Computed values

When cubic Be1 Ni2 O4 (Fd-3m) is calculated with DFT-r2SCAN, the net magnetic moment is 0.3 μB/atom.